Computed values

Within rev-vdW-DF2//r2SCAN+rVV10, hydroxylated α-Al2O3(0001) with 15.3 bridging OH/nm², after substitution of 5.1 OH/nm² by F (1.37 nm² cell) is found to have a change in vacuum level on surface modification, aligned to the potential in the slab interior of 1.10 eV. initially bare amorphous HfO2, after adsorbing 10.0 HCl per nm² (1.20 nm² cell) was studied in r2SCAN+rVV10 (remark: a rebuilt layer, which a real surface needn't reach; one patch of a glass that a learned potential made), where its change in vacuum level on surface modification, aligned to the potential in the slab interior equals 0.89 eV. Si(110):H, one H on each top Si atom, after substituting Br for 2.4 H per nm² (1.25 nm² cell) was studied in RPBE//r2SCAN+rVV10 (remark: r2SCAN+rVV10 missed its lab check on level shifts), where its change in vacuum level on surface modification, aligned to the potential in the slab interior equals 0.43 eV. HCl-covered Ge(100), 4.7 molecules/nm² adsorbed on the clean p(2×2) buckled-dimer reconstruction (1.28 nm² cell) was studied in RPBE//r2SCAN+rVV10 (remark: a rebuilt layer, which a real surface needn't reach; r2SCAN+rVV10 missed its lab check on level shifts), where its change in vacuum level on surface modification, aligned to the potential in the slab interior equals 1.06 eV. (10-10)-oriented β-Si3N4 with HCl adsorbed on its bare surface to an areal density of 4.5 nm⁻² (1.32 nm² cell) was studied in HSE06//r2SCAN+rVV10 (remark: a rebuilt layer, which a real surface needn't reach), where its change in vacuum level on surface modification, aligned to the potential in the slab interior equals -0.55 eV. Within RPBE//r2SCAN+rVV10, hydroxylated α-cristobalite SiO2(101) with 4.9 single silanols per nm², after adsorption of 4.9 HF per nm² (1.63 nm² cell) is found to have a change in vacuum level on surface modification, aligned to the potential in the slab interior of 0.98 eV. originally adsorbate-free bixbyite In2O3(111) following oxygen-to-fluorine exchange (1.7 O removed per nm², 2 F added per O removed) (1.78 nm² cell) was studied in rev-vdW-DF2//r2SCAN+rVV10, where its change in vacuum level on surface modification, aligned to the potential in the slab interior equals 0.43 eV. Within HSE06//r2SCAN+rVV10, hydroxylated wurtzite ZnO(0001), with 5.6 bridging OH per nm², after replacing 5.5 OH per nm² by Cl (1.08 nm² cell) (remark: the polar slab has an unscreened field) is found to have a change in vacuum level on surface modification, aligned to the potential in the slab interior of 3.27 eV.